DFT results

## Cl3GeTl (No. 11)
r²SCAN+rVV10 results
net magnetic moment: 0.00 μB per atom

## Cu2GeRaS2Se2 (No. 152)
r2SCAN results
net magnetic moment: 0.00 μB per atom

## As7In23RuSeTe24 (No. 8)
r²SCAN+rVV10 results
remark: the magnetic order is undecided
net magnetic moment: 0.00 μB per atom

## CuPdO2 (copper palladium oxide) (No. 53)
r2SCAN results
net magnetic moment: 0.00 μB per atom

## intermetallic Co2MoAl (No. 225)
r2SCAN results
net magnetic moment: 0.74 μB per atom

## intermetallic NdCo2Al (No. 51)
r2SCAN results
remark: 4f moments left out; the magnetic order is undecided
net magnetic moment: 0.90 μB per atom

## Fe3GeSi3 (Pmma)
r2SCAN results
net magnetic moment: 0.00 μB per atom

## MgZn2Be2Te5 (C2)
r²SCAN+rVV10 results
net magnetic moment: 0.00 μB per atom

## BCu6FGe5O17 (No. 1)
r²SCAN+U results
net magnetic moment: 0.00 μB per atom

## ZrGaAl (Cmmm)
r2SCAN results
net magnetic moment: 0.00 μB per atom

## RuSi (ruthenium silicide) (No. 63)
r²SCAN+rVV10 results
net magnetic moment: 0.00 μB per atom

## Ag2O3Si (No. 19)
r2SCAN results
net magnetic moment: 0.00 μB per atom

## MgNiIn4Al4F30 (P-1)
r²SCAN+rVV10 results
net magnetic moment: 0.00 μB per atom

## Mg5O78OsTe36 (No. 143)
r2SCAN results
net magnetic moment: 0.00 μB per atom

## β′-As2Te3 (No. 11)
r²SCAN+D4 results
net magnetic moment: 0.00 μB per atom

## Mn2HfN3 (manganese hafnium nitride) (No. 12)
r2SCAN results
net magnetic moment: 0.00 μB per atom

## ScHf2Ti6N11 (C2/m)
PBEsol results
net magnetic moment: 0.00 μB per atom

## YBiO4 (yttrium bismuth oxide) (No. 57)
HSE06+D3 results
net magnetic moment: 0.00 μB per atom

## Pd2In3Sn (Pn-3m)
r2SCAN results
net magnetic moment: 0.00 μB per atom

## La2AlN3 (C2/c)
r2SCAN results
net magnetic moment: 0.00 μB per atom

## CaPt3P (calcium platinum phosphide) (No. 129)
PBEsol results
net magnetic moment: 0.00 μB per atom

## GeMnO6Te (No. 149)
r²SCAN+U results
net magnetic moment: 0.00 μB per atom

## CoTi2Ta3O12 (cobalt titanium tantalum oxide) (No. 65)
r2SCAN results
net magnetic moment: 0.11 μB per atom

## NaFe12Sb6 (sodium iron antimonide) (No. 162)
r2SCAN results
net magnetic moment: 1.65 μB per atom

## NbFeSi2 (Pbam)
r2SCAN results
net magnetic moment: 0.00 μB per atom

## CuSb2Te (No. 166)
r²SCAN+D4 results
net magnetic moment: 0.00 μB per atom

## Cr2O5Te (No. 2)
r2SCAN results
net magnetic moment: 0.00 μB per atom

## K2BaSiTe4 (I-42m)
r²SCAN+rVV10 results
net magnetic moment: 0.00 μB per atom

## PbSe (lead selenide) (No. 63)
HSE06+D3 results
net magnetic moment: 0.00 μB per atom

## Heusler Ag2InSm
r2SCAN results
remark: 4f moments left out
net magnetic moment: 0.00 μB per atom

## Pd2Se (I4/mmm)
r2SCAN results
net magnetic moment: 0.00 μB per atom

## CaO32SSc7V7 (No. 23)
HSE06 results
net magnetic moment: 0.00 μB per atom